## C_Si at the CoSi2(111) (Si-terminated)/TaN(0001) (WC-type, Ta-terminated) coincidence interface, solute coverage 1 atom per 0.86 nm², 7:12 coincidence cell, 10.9° rotation, TaN strained -2.2% and -2.2%
DFT (r2SCAN) results
remark: not checked against measurements; an idealized interface, with no sites tried inside the TaN; the conductor would break within itself first
solute energy on the TaN fracture surface minus that on a substitutional site in bulk CoSi2: -1.95 eV